First-principles data

| Compound | Case | Method | Remark | Net spin on the atom (in its Voronoi cell) [electrons] | Net s spin on the atom (in its PAW sphere) [electrons] | Net p spin on the atom (in its PAW sphere) [electrons] |
|---|---|---|---|---|---|---|
| elemental silicon-I | substitutional arsenic impurity next to a substitutional sulfur impurity, charge 0, spin 1/2, about Cs symmetry, nucleus: Si with 4 Si at 2.35 to 2.36 Å, 3.84 Å from the atom with the most spin, mean of 2 alike | hybrid DFT (HSE06) | the cell is far too small for this state | 0.009 | 0.002 | 0.001 |